Computed values

Si0.5Ge0.5(100)-(2×1), with one H on each dimer atom, recoil ejection of GeH from the surface, kick along the outward normal to the group GeH as a whole, which has 2 Ge-Ge and 1 Ge-Si bonds to the surface and whose Ge lies 1.45 Å below the highest atom, 1.22 nm² cell at 0 K, one trajectory after a recoil of 8.735 eV by r2SCAN molecular dynamics => kinetic energy of the GeH along the normal (at 118.23 fs) 1.23 eV, kinetic energy of the GeH along the normal (at 149.83 fs) 0.72 eV, kinetic energy of the GeH along the normal (at 194.9 fs) 0.35 eV